Calculated properties

We ran DFT (r2SCAN) on an O atom (bonded to 3 Ga and 1 Zn at 1.87 to 2.46 Å) in amorphous mixed oxide of indium, gallium and zinc in the atomic proportions 1:4:1 (defect-free, quenched sample 1) (remark: such values missed their lab check; a learned potential made the glass) and found that its ¹⁷O quadrupole coupling constant (C_Q) is 3.20 MHz and its EFG asymmetry parameter η is 0.48. We ran PBE0-D3(BJ) on gaseous GeCl2(NMe2)2 and found that its Ge-Cl internuclear separation (center-ligand) is 2.156 Å, its Ge-N internuclear separation (center-ligand) is 1.802 Å, its IAO charge on the central Ge is 1.17 e and its Bader charge of the central Ge atom is 2.07 e. When θ-CuAl2 in I4/mcm is calculated with r2SCAN + Boltzmann transport (remark: this method missed its lab check), the λa at 295 K, electron mean free path from (ρλ)_a/ρph,a is 15.3 nm, the λc at 295 K, electron mean free path from (ρλ)_c/ρph,c is 13.0 nm, the electron mean free path along [100], weighted by contribution to the current, at 295 K is 16.8 nm and the current-weighted average electronic mean free path in the c direction at 295 K is 14.6 nm. We ran HSE06 on r2SCAN geometries on an In atom (bonded to 5 O; 3.02 Å from the defect) at an O vacancy holding one H (charge -1; as H on metal; the missing O was bonded to 2 In, 1 Ga and 1 Zn; nearest metals Ga at 1.8 Å, In at 1.9 Å, Zn at 2.6 Å, In at 3.0 Å and Ga at 3.6 Å) in amorphous mixed oxide of indium, gallium and zinc in the atomic proportions 1:3:2 (remark: such values missed their lab check, which had only other elements; a learned potential made the glass; it may ionize in a larger cell; metals trap two of the electrons, and in HSE06 such forms are almost never as stable as charge +1) and found that its quadrupole coupling constant C_Q of ¹¹⁵In is -414 MHz. When an O atom (bonded to 1 In and 2 Ga; 3.62 Å from the defect) at an O vacancy holding one H (charge -1; as H on metal; the missing O was bonded to 1 Ga and 3 Zn; nearest metals Zn at 1.7 Å, Zn at 1.8 Å, Zn at 2.3 Å, Ga at 2.8 Å and In at 3.5 Å) in amorphous mixed oxide of indium, gallium and zinc in the atomic proportions 1:2:1 is calculated with DFT (r2SCAN) (remark: not checked against measurements; a learned potential made the glass; metals trap two of the electrons, and in HSE06 such forms are almost never as stable as charge +1; without the cell's charged background, about 0.2 eV higher per unit of positive charge; with the core hole its sign may differ), the initial-state ΔBE(O 1s) vs. the O mean in the defect-free film is -0.39 eV and the O 1s binding energy shift in the initial-state approximation, relative to the same atom without the defect is -0.10 eV. When the gas-phase reaction CF2CCHC(CF2)OH → CF2CCCCF2 + H2O is calculated with PBE0-D3(BJ) (remark: the same calculation in ωB97M-V missed its lab check on main-group barriers), the one-step enthalpy of activation, 298 K is 334.5 kJ/mol and the entropy of activation at 298 K and 1 bar for a single step is 9 J/(mol K). We ran r2SCAN+rVV10 on a 180° ferroelectric domain wall lying in the (112̄0) plane of wurtzite CdS (the armchair inversion boundary) (remark: not checked against measurements; small changes of the gap are unreliable) and found that its computed bandgap (of a single domain, on the supercell's k-mesh) is 1.6 eV, its computed bandgap (with the walls, on the supercell's k-mesh) is 1.6 eV, its valence band edge relative to the single-domain value is 0.01 eV and its conduction band edge relative to a single domain's is 0.03 eV. When a Zn atom (bonded to 4 O at 1.87 to 2.42 Å) in amorphous InGaZnO4 of low density (4.75 g/cm³) (defect-free, quenched sample 7) is calculated with LAK on r2SCAN geometries (remark: such values missed their lab check; a learned potential made the glass), the ⁶⁷Zn C_Q is 48.5 MHz.